compound	symmetry	system	method	remark	result
chalcopyrite silver thiogallate	No. 122	(110) slab, 4.1 Å thick	DFT (PBE)	-	average nearest-neighbor distance ⟨d$_{NN}$⟩ 2.285 Å; height difference between the highest and lowest nuclei in the film 3.134 Å; shortest interatomic distance d$_{min}$ 2.220 Å
hexagonal BaPtSb	No. 187	(11-20) slab, 6.9 Å thick	DFT (PBE)	-	average nearest-neighbor distance ⟨d$_{NN}$⟩ 2.905 Å; height difference between the highest and lowest nuclei in the film 4.821 Å; shortest interatomic distance d$_{min}$ 2.594 Å
molybdenum (Mo)	-	(110) thin film, approximately 9 Å thick, with Ti on the outermost Mo sites	DFT-LDA	-	average nearest-neighbor distance ⟨d$_{NN}$⟩ 2.593 Å; vertical height h between the lowest and highest atoms 6.318 Å; d$_{NN}$ between a substituted site and the rest of the film 2.593 Å
TiNb2Al9	C2/m	(100) surface, 20.4 Å film	DFT-LDA	-	average nearest-neighbor distance ⟨d$_{NN}$⟩ 2.659 Å; height difference between the highest and lowest nuclei in the film 18.54 Å; shortest interatomic distance d$_{min}$ 2.593 Å
rhombohedral Ga$_{3}$AlP$_{2}$As$_{2}$	No. 160	(11-20) slab, 3.9 Å thick	DFT (PBEsol)	-	average nearest-neighbor distance ⟨d$_{NN}$⟩ 2.332 Å; height difference between the highest and lowest nuclei in the film 2.617 Å; shortest interatomic distance d$_{min}$ 2.284 Å
monoclinic tricobalt tetraselenide (Co$_{3}$Se$_{4}$)	No. 12	(001) slab, 10.6 Å thick	DFT (PBEsol)	-	average nearest-neighbor distance ⟨d$_{NN}$⟩ 2.273 Å; height difference between the highest and lowest nuclei in the film 9.820 Å; shortest interatomic distance d$_{min}$ 2.218 Å
rhombohedral TiCrC$_{2}$	No. 166	(11-20) slab, 8.8 Å thick	DFT (PBEsol)	doubtful	average nearest-neighbor distance ⟨d$_{NN}$⟩ 1.982 Å; height difference between the highest and lowest nuclei in the film 7.486 Å; shortest interatomic distance d$_{min}$ 1.858 Å
InBi	-	(100) film, about 12 Å thick, with Sb for the outermost Bi	DFT (PBEsol)	-	average nearest-neighbor distance ⟨d$_{NN}$⟩ 3.017 Å; vertical height h between the lowest and highest atoms 9.587 Å; d$_{NN}$ between a substituted site and the rest of the film 2.943 Å
wurtzite InSb	P63mc	(10-10) surface, 16.2 Å film	DFT (PBE)	-	average nearest-neighbor distance ⟨d$_{NN}$⟩ 2.850 Å; height difference between the highest and lowest nuclei in the film 14.15 Å; shortest interatomic distance d$_{min}$ 2.791 Å
CaZrSi2	Amm2	(010) surface, 6.1 Å film	DFT (PBE)	-	average nearest-neighbor distance ⟨d$_{NN}$⟩ 2.643 Å; height difference between the highest and lowest nuclei in the film 4.664 Å; shortest interatomic distance d$_{min}$ 2.390 Å
orthorhombic Ti$_{2}$CSi	No. 26	(010) slab, 14.1 Å thick	DFT (PBEsol)	-	average nearest-neighbor distance ⟨d$_{NN}$⟩ 2.178 Å; height difference between the highest and lowest nuclei in the film 13.15 Å; shortest interatomic distance d$_{min}$ 2.041 Å
trigonal AlBN$_{2}$	No. 156	(11-20) slab, 5.7 Å thick	DFT (PBE)	-	average nearest-neighbor distance ⟨d$_{NN}$⟩ 1.589 Å; height difference between the highest and lowest nuclei in the film 5.019 Å; shortest interatomic distance d$_{min}$ 1.440 Å